DFT results

| crystal | symmetry | case | theory | result |
|---|---|---|---|---|
| wolfram (W) | No. 229 | in tension along [221], other stresses relaxed | r²SCAN | strain energy (at 1% tensile strain) 2.0 meV/atom; strain energy (at 2.5% tensile strain) 11.9 meV/atom; strain energy (at 5% tensile strain) 43.9 meV/atom; strain energy (at 7.5% tensile strain) 92.1 meV/atom; strain energy (at 10% tensile strain) 151.9 meV/atom; strain energy (at 12.5% tensile strain) 220.3 meV/atom |
| elemental silicon (Si) | No. 227 | ordered alloy with indium at a site fraction x = 1/16 on the silicon sublattice, neutral Si15In cell of symmetry F-43m, in shear on (111) along [11-2], other stresses relaxed | r²SCAN | strain energy (at 1.4% shear strain) 0.5 meV/atom; strain energy (at 3.5% shear strain) 2.9 meV/atom; strain energy (at 7% shear strain) 11.9 meV/atom; strain energy (at 10.5% shear strain) 27.4 meV/atom; strain energy (at 14% shear strain) 48.8 meV/atom; strain energy (at 17.5% shear strain) 74.8 meV/atom |